Calculated properties

| crystal | symmetry | system | functional | remark | on-site spring constant k_min of gold in the most compliant direction [eV/Å²] | intermediate principal on-site spring constant k_mid of gold [eV/Å²] | Au self-force constant along the stiffest principal axis [eV/Å²] |
|---|---|---|---|---|---|---|---|
| 4H-silicon carbide | P6_3mc | Au at the Si position (Au_Si), 4H polytype, hexagonal (h) Si site, neutral, 3 unpaired electrons | HSE06 hybrid DFT | from a small supercell, whose images affect the defect strongly | 12.9 | 13.4 | 13.4 |